Computed values

When ordered BaGa1.5Al0.5 (Cm) is calculated with DFT-PBEsol, the ρ is 5.362 g/cm3, the avg. NN distance r_NN is 2.853 Å, the a-axis lattice constant is 11.36 Å, the lattice constant b is 4.408 Å, the c-axis lattice parameter is 7.858 Å and the lattice parameter β (conventional cell) is 126.4 °. When Sc3LaAl8 (P3m1) is calculated with HISS, the D(E) averaged from about 0.4 eV below to about 0.4 eV above E_F is 0.454 states/eV per atom. When ordered Ba0.5Sr1.5H3Br (Cm) is calculated with DFT-PBEsol, the direction-averaged hole mass m_h (harmonic mean) is 0.297 mₑ, the Hill-averaged shear modulus G_H is 21.92 GPa, the VRH-averaged elastic modulus E is 54.97 GPa, the ω_max(Γ) of the simulation cell is 1033 cm-1, the Ba2H3Br–Sr2H3Br mixing energy (P-3m1 endmembers as reference) is 6.345 meV/atom and the isotropic Poisson ratio (VRH) is 0.254. We ran DFT-r2SCAN on AlInPBi (Pmm2) and found that its calculated band gap is 0.00 eV.